Calculated properties

| compound | space group | system | functional | remark | γ_surf [J/m2] |
|---|---|---|---|---|---|
| (001) monoclinic AgO surface | - | 5.4 Å film | PBE+D3(BJ) | doubtful: it includes the strain energy of another functional's geometry | 0.86 |
| (100) orthorhombic PbCaH4 surface | Pmn21 | 5.4 Å film | PET-OMAD-S (machine-learned potential) | - | 0.45 |